According to PBEsol, B2 AuMg ((001) biaxial strain, ε∥ = +2.25%, ε⊥ = 0) (remark: without LO-TO splitting) has an ω_max(Γ) of 185 cm⁻¹. At the PBEsol level, the tantalum silicide TaSi (space group Cmcm, no. 63) (remark: without LO-TO splitting) shows an ω_max(Γ) of 464 cm⁻¹.